{"compound": "amorphous In-Zn mixed oxide with a molar In-to-Zn ratio of 1:2", "system": "H atom (of a hydroxyl; nearest O at 0.980 and 1.80 Å; its O has Zn at 1.99 Å (which has 4 O), In at 2.23 Å (6 O), In at 2.35 Å (5 O)) at interstitial H (charge -1; as a hydroxyl; nearest metals Zn at 2.2 Å, Zn at 2.2 Å, Zn at 2.6 Å, In at 2.7 Å and In at 2.9 Å)", "method": "r²SCAN", "remark": "such values missed their lab check, which had only other elements; a learned potential made the glass; it may ionize in a larger cell; metals trap two of the electrons, and in HSE06 such forms are almost never as stable as charge +1", "²H quadrupole coupling C_Q (eQV_zz/h) [MHz]": 0.241, "EFG tensor asymmetry": 0.09}
{"compound": "unterminated 4H-SiC(11-20) surface", "system": "surface C atom (bonded to 3 Si, and to C of the adsorbate; level with the adsorbate-free surface's top heavy atom) beside reacted InMe3 (split into CH3In (on C and Si), CH3 (on Si) and CH3 (on C)), surface coverage 0.93 nm⁻²", "method": "r2SCAN ΔSCF on r2SCAN+rVV10 geometries", "remark": "its lab check passed, but had no case like this; other products may be lower", "C 1s BE (vs. E_vac of the adsorbate-free surface, one-point calibration to experiment) [eV]": 288.16, "C 1s BE shift from the substrate signal [eV]": 0.35, "initial-state C 1s chemical shift referenced to the substrate signal [eV]": 0.12, "C 1s XPS shift due to final-state effects, measured from the substrate's own peak [eV]": 0.23}
{"compound": "Zn-doped (21-31) twin boundary in hcp Ru", "system": "substitutional (Ru replaced), solute loading 1.07 atoms per nm²", "method": "r²SCAN", "nearest-neighbour Zn–Ru spacing (minimum) [Å]": 2.60, "zinc solute charge by Bader partitioning [e]": 0.30, "GB expansion along the plane normal, referenced to the clean GB [Å]": 0.01}
{"compound": "NiSi2", "space_group": "Fm-3m", "system": "solute Pd atoms, element-rich limits at μi = μi(pure element) or where a vacancy formation energy reaches zero, other compounds neglected", "method": "optB86b-vdW on r2SCAN geometries", "remark": "not checked against measurements", "activation energy for interstitial diffusion at equilibrium under Ni-rich conditions, referenced to the most stable site [eV]": 4.25, "activation energy for interstitial diffusion at equilibrium under Si-rich conditions, referenced to the most stable site [eV]": 3.76}